First-principles data

1. CuGaO2 (I4mm), external pressure of 4 GPa: LDA (remark: doubtful: the average over energy may be far from the value at the Fermi level itself, and can even change the other way) electronic density of states near the Fermi level (within about 0.2 eV) 0.425 states/eV per atom
2. W2TeO9 (Cmmm), uniaxial strain ∥ [100]: -3.6%: PET-OMat-S (machine-learned potential) mean atomic volume 15.0 A^3/atom
3. Sc6Se2Te7 (C2/m): LDA calculated smallest direct gap 1.148 eV
4. BaLaSi4 (P2/m): LDA electronic density of states near the Fermi level (within about 0.2 eV) 0.499 states/eV per atom
5. Ga (Cmce), under biaxial strain of -0.5% in the (100) plane: SevenNet-0 (machine-learned potential) (remark: doubtful: it relaxed to a cell whose proportions differ from the given one's by over 8%) lowest zone-center optical phonon frequency (negative if imaginary) 58.59 cm-1
6. TaNb2N3 (P-3m1), at 7.5 GPa: PBE mean atomic volume 10.6 A^3/atom
7. LiZn2O3 (C2/c): r2SCAN mean atomic volume 9.1 A^3/atom
8. Mn2AlB2 MAB phase (Cmmm): PBEsol net magnetization 0.13 μB per atom